Simulation summary

isolated neutral Cu–Ga diatomic system, lowest state identified, negative values mean the gallium end is negative / scalar-relativistic r²SCAN / μ at 1.2 Å separation: 0.47 D / μ at 1.3 Å separation: 0.32 D / μ at 1.4 Å separation: 0.46 D / μ at 1.5 Å separation: 0.28 D / μ at 1.6 Å separation: 0.15 D / μ at 1.8 Å separation: 0.07 D
3C-silicon carbide, substitutional Ga impurity at the C site (Ga_C), defects of charge -1 at 1 × 10²⁰ cm⁻³, no scattering by free electrons or holes / HSE06 (partly with r²SCAN force constants) + T-matrix and Boltzmann transport (remark: the same calculation in r2SCAN missed its lab check on dopants that give free carriers; the defect's scattering is probably a little low) / ⟨τph-def⁻¹⟩ at 2 THz (IFC perturbation only): 0.13 ns⁻¹ / ⟨τph-def⁻¹⟩ at 3 THz (IFC perturbation only): 0.71 ns⁻¹ / ⟨τph-def⁻¹⟩ at 4 THz (IFC perturbation only): 2.7 ns⁻¹ / ⟨τph-def⁻¹⟩ at 6 THz (IFC perturbation only): 27 ns⁻¹ / ⟨τph-def⁻¹⟩ at 8 THz (IFC perturbation only): 190 ns⁻¹ / ⟨τph-def⁻¹⟩ at 12 THz (IFC perturbation only): 110 ns⁻¹